Calculated properties

Zn2SbTi3O8 in R-3m, +1% biaxial strain in the (10-10) plane by PBEsol+DMFT → largest long-lived d-shell local moment in the paramagnetic state 0.347 μB, largest instantaneous d-shell moment m_inst 1.341 μB, quasiparticle mass enhancement 1.588
SrMoS3 in #221 by PBEsol+DMFT → largest long-lived d-shell local moment in the paramagnetic state 0.385 μB, largest instantaneous d-shell moment m_inst 1.858 μB, quasiparticle mass enhancement 1.292
Mn2Mo3Pt2Ni3 in #123, (110) biaxial strain, ε = -2% by PBEsol+DMFT → largest long-lived d-shell local moment in the paramagnetic state 3.503 μB, largest instantaneous d-shell moment m_inst 3.671 μB
Cu2MoCl6 in #148, (0001) biaxial strain, ε = -0.75% by PBEsol+DMFT (remark: doubtful: the run may have ended in a false, metastable or unconverged electronic or spin state) → largest long-lived d-shell local moment in the paramagnetic state 2.080 μB, largest instantaneous d-shell moment m_inst 2.540 μB
Mn5Pt in #47 by PBEsol+DMFT → largest long-lived d-shell local moment in the paramagnetic state 0.725 μB, largest instantaneous d-shell moment m_inst 2.201 μB, quasiparticle mass enhancement 1.657
ilmenite-type MgTiO3 by PBEsol+DMFT → largest long-lived d-shell local moment in the paramagnetic state 0.000 μB, largest instantaneous d-shell moment m_inst 1.168 μB
Ni5S5O3 in #8 by PBEsol+DMFT → largest long-lived d-shell local moment in the paramagnetic state 0.376 μB, largest instantaneous d-shell moment m_inst 1.250 μB, quasiparticle mass enhancement 1.532
MoCo2CuAl4 in #166 by PBEsol+DMFT → largest long-lived d-shell local moment in the paramagnetic state 0.289 μB, largest instantaneous d-shell moment m_inst 1.731 μB, quasiparticle mass enhancement 1.304
CoCu4In in #216, +1.6% biaxial strain parallel to (001), zero out-of-plane strain by PBEsol+DMFT (remark: doubtful: the result may have an error that comes from the set-up or the analysis) → largest long-lived d-shell local moment in the paramagnetic state 1.512 μB, largest instantaneous d-shell moment m_inst 1.810 μB, quasiparticle mass enhancement 4.318
CoAg in #166, (0001) biaxial strain, ε = +1.6% by PBEsol+DMFT → largest long-lived d-shell local moment in the paramagnetic state 1.561 μB, largest instantaneous d-shell moment m_inst 1.843 μB, quasiparticle mass enhancement 6.818
Ni3Fe in P63/mmc by PBEsol+DMFT → largest long-lived d-shell local moment in the paramagnetic state 2.520 μB, largest instantaneous d-shell moment m_inst 2.750 μB
Ni6ZnGe in #187, in the Ni6ZnSn lattice by PBEsol+DMFT → largest long-lived d-shell local moment in the paramagnetic state 0.197 μB, largest instantaneous d-shell moment m_inst 1.008 μB, quasiparticle mass enhancement 1.906
Mn2CuPb in F-43m by PBEsol+DMFT → largest long-lived d-shell local moment in the paramagnetic state 3.513 μB, largest instantaneous d-shell moment m_inst 3.652 μB
MnFe3PtNi in Pmm2, at 2.5 GPa by PBEsol+DMFT → largest long-lived d-shell local moment in the paramagnetic state 1.993 μB, largest instantaneous d-shell moment m_inst 2.529 μB
TiVFeCo in #216, +1.6% biaxial strain parallel to (001), zero out-of-plane strain by PBEsol+DMFT → largest long-lived d-shell local moment in the paramagnetic state 0.740 μB, largest instantaneous d-shell moment m_inst 1.980 μB, quasiparticle mass enhancement 2.045
Pt5Ni3 in #166 by PBEsol+DMFT → largest long-lived d-shell local moment in the paramagnetic state 0.540 μB, largest instantaneous d-shell moment m_inst 1.067 μB, quasiparticle mass enhancement 2.023
Ru2Ir9Co in #123 by PBEsol+DMFT → largest long-lived d-shell local moment in the paramagnetic state 0.409 μB, largest instantaneous d-shell moment m_inst 1.569 μB, quasiparticle mass enhancement 1.146
NbIrSi in #74 by PBEsol+DMFT → largest long-lived d-shell local moment in the paramagnetic state 0.105 μB, largest instantaneous d-shell moment m_inst 1.732 μB, quasiparticle mass enhancement 1.085
FeCo2Ni2 in R3m, +1.5% biaxial strain in the (0001) plane, other dimensions held by PBEsol+DMFT → largest long-lived d-shell local moment in the paramagnetic state 1.732 μB, largest instantaneous d-shell moment m_inst 2.359 μB, quasiparticle mass enhancement 2.675
ZrMnZn3Hg in R3m, +0.8% uniaxial strain along [0001] by PBEsol+DMFT → largest long-lived d-shell local moment in the paramagnetic state 2.288 μB, largest instantaneous d-shell moment m_inst 2.908 μB
MnFe3PtNi3 in #44 by PBEsol+DMFT → largest long-lived d-shell local moment in the paramagnetic state 3.147 μB, largest instantaneous d-shell moment m_inst 3.415 μB
Zr2TiZn3 in #123 by PBEsol+DMFT → largest long-lived d-shell local moment in the paramagnetic state 0.162 μB, largest instantaneous d-shell moment m_inst 1.744 μB, quasiparticle mass enhancement 1.102
Mn2Pt2Ni5 in #12 by PBEsol+DMFT → largest long-lived d-shell local moment in the paramagnetic state 3.555 μB, largest instantaneous d-shell moment m_inst 3.715 μB
Lu3CoO in #167 by PBEsol+DMFT → largest long-lived d-shell local moment in the paramagnetic state 0.161 μB, largest instantaneous d-shell moment m_inst 1.443 μB, quasiparticle mass enhancement 1.131
Mn2Co4SiGe in #123, (001) biaxial strain, ε = -1% by PBEsol+DMFT → largest long-lived d-shell local moment in the paramagnetic state 3.384 μB, largest instantaneous d-shell moment m_inst 3.566 μB
RhZn2Ga in P21/m by PBEsol+DMFT → largest long-lived d-shell local moment in the paramagnetic state 0.059 μB, largest instantaneous d-shell moment m_inst 1.092 μB, quasiparticle mass enhancement 1.058
BaPdF5 in #71 by PBEsol+DMFT → largest long-lived d-shell local moment in the paramagnetic state 0.877 μB, largest instantaneous d-shell moment m_inst 1.158 μB
Y3TiSn2N2 in #156 by PBEsol+DMFT → largest long-lived d-shell local moment in the paramagnetic state 0.193 μB, largest instantaneous d-shell moment m_inst 1.571 μB, quasiparticle mass enhancement 1.122
RbV2S2O in #123 by PBEsol+DMFT → largest long-lived d-shell local moment in the paramagnetic state 2.135 μB, largest instantaneous d-shell moment m_inst 2.490 μB
CoCu2 in #164, (0001) biaxial strain, ε = -3% by PBEsol+DMFT → largest long-lived d-shell local moment in the paramagnetic state 0.807 μB, largest instantaneous d-shell moment m_inst 1.579 μB, quasiparticle mass enhancement 2.374
RuNi2Pt2Pd in #123, +2% biaxial strain parallel to (001), zero out-of-plane strain by PBEsol+DMFT → largest long-lived d-shell local moment in the paramagnetic state 0.430 μB, largest instantaneous d-shell moment m_inst 1.633 μB, quasiparticle mass enhancement 1.931
Rh2CoGe in I4/mmm by PBEsol+DMFT → largest long-lived d-shell local moment in the paramagnetic state 1.417 μB, largest instantaneous d-shell moment m_inst 1.817 μB, quasiparticle mass enhancement 2.884